According to HSE, MgY2S3 (P-3m1) (remark: doubtful) has a density of electronic states g(E) within roughly 0.2 eV on either side of the Fermi level of 0.224 states/eV per atom.

According to GGA-PBEsol, Ga substituting for Ti in Ba2TiO4 (P21/c) (1 in 4) has an energy of substitution of 6.0 eV.

According to GGA-PBEsol, CoNi2Cu2Al5 (P4mm, #99) (remark: doubtful) has a spin polarisation near the Fermi level of 3.64 %.

At the HSE level, the (111) surface of lithium hexahydridoplatinate(IV) (Li2PtH6) (Fm-3m, #225) (film thickness 7.6 Å) shows a calculated band gap E_g of 4.4 eV.